Simulation summary

tetragonal Cu5Au2Al (I4/mmm, No. 139) by MACE-MPA-0 (machine-learned potential) (remark: without LO-TO splitting) → highest Γ-point phonon frequency 276 cm^-1
orthorhombic V2MoCoIr2Si3 (Amm2, No. 38) by MACE-MPA-0 (machine-learned potential) → Hill-averaged shear modulus GH 97.76 GPa, Young's modulus (Voigt–Reuss–Hill average) 258.5 GPa, Poisson's ratio (Hill) 0.322, isotropic aggregate VP 6.072 km s⁻¹, polycrystalline transverse sound velocity 3.110 km s⁻¹, θD from the mean sound velocity 438.4 K
monoclinic Ge3Se4 (C2/m, No. 12) by TASK → mean density of states in a window of roughly ±0.2 eV centred on EF 0.324 states/eV per atom
orthorhombic Pd2As (Cmc21, No. 36) by r2SCAN meta-GGA → longest As–neighbour distance in the first coordination sphere 2.918 Å
tetragonal Y2Co4Si3P (P4mm, No. 99), +2% [110] uniaxial strain, lateral dimensions fixed by PET-OMat-S (machine-learned potential) → elastic strain energy 4.452 meV/atom, σ_uniaxial (tensile > 0) 4.722 GPa
tetragonal YTi2BiO6 (I4mm, No. 107) by WC → theoretical bandgap energy 0.0 eV
trigonal Hf2SnS5Se (P3m1, No. 156), biaxially strained by -3% in the (0001) plane by HSE06+D3 → electron band mass 0.45 m0
orthorhombic ordered Mg0.5Zn0.5Na2SiSe4 (Amm2, No. 38), at p = 3 GPa by HSE12s → theoretical bandgap energy 2.4 eV